- ordered Ga₀.₈Al₀.₂As (100) (I4̄, no. 82), 18.2 Å film: PBE0@PBE theoretical E_gap 1.95 eV [experiment: Ga0.8Al0.2As (alloy, F-43m): band gap 1.7 eV (film, host layers of quantum well solar cell)]
- R-Nb₂O₅ (110), 11.0 Å film: LAK theoretical E_gap 2.85 eV [experiment: bulk Nb2O5 (phase not stated): band gap 3.48 eV]
- chalcopyrite BeSnP₂ (110), 5.7 Å film: HSE06@PBE theoretical E_gap 0.60 eV
- ordered Sn₀.₅Ge₀.₅S₂ (I4̄, no. 82): HSE06 theoretical E_gap 3.14 eV